LC-ωPBE-D3(BJ)/SMD//B3LYP-D4 predicts that Ge-H bond cleavage in Ge(SiH3)(OH)2-H (a cluster model of SiGe) by F⁻ in aqueous solution (explicit solvation by 3 further H2O, 1 mol dm⁻³ etchant, by an associative mechanism) (remark: this method missed its lab check) has a Gibbs free energy of the reactant complex relative to the separated reactants at 25 °C of 29.9 kJ/mol, a free energy of the Ge–F bond-forming transition state TS1 relative to the isolated reactants at 25 °C of 49.5 kJ/mol, a Gibbs free energy of the first intermediate (adduct) relative to the separated reactants at 25 °C of 45.9 kJ/mol, a Gibbs energy of the 2nd intermediate with respect to the infinitely separated reactants at 25 °C (bond ruptured, new group attached to the centre) of 143.9 kJ/mol and a Gibbs free energy of the product complex relative to the separated reactants at 25 °C of 16.0 kJ/mol. LC-ωPBE-D3(BJ)/SMD//B3LYP-D4 with no outer waters and a literature proton hydration energy gives the aqueous equilibrium [PbF(H2O)3]⁺ ⇌ [PbF(OH)(H2O)2] + H⁺ (remark: the same calculation in ωB97M-V/SMD missed its lab check; the method's mean absolute error on like measurements is 4.1 log units) a −log₁₀ K_a (T = 25 °C) of 10.3. r2SCAN predicts that oxygen vacancy occupied by two hydrogen atoms in low-density amorphous InGaZnO4 (5.53 g/cm³) (remark: a learned potential made the glass; not checked against measurements; the RPA puts such levels lower in energy) has a std. dev. of the charge-state transition level ε(+2/0) over sites of 0.17 eV and a site-to-site variation (standard deviation) of the +2/0 level, after any energetically favorable hop at each charge of 0.18 eV. LC-ωPBE-D3(BJ)/SMD//B3LYP-D4 predicts that the aqueous cleavage of the Zn-O bond of Zn(OH)(H2O)2-OIn(OH)2(H2O) (a cluster model of an oxide of In, Ga, Zn or Sn, such as IGZO or ITO) by H2O2 (keeping its O-O bond) (3 further explicit waters, etchant at 1 mol/L, a path on which the metal first binds the new group) (remark: this method missed its lab check; the metal has fewer neighbors than in many solids, so may react far more easily than its film; the metal may hold too few waters; ωB97M-V's barriers on metals are below measured ones; forms with a further bridge, which can be much lower, were left out) has a ΔG‡ at 25 °C (maximum rise in G from the reactants or any prior minimum) of 36.8 kJ/mol and a per-bond log10 TST rate (rate in s⁻¹) for 1 M etchant at T = 25 °C of 6.3.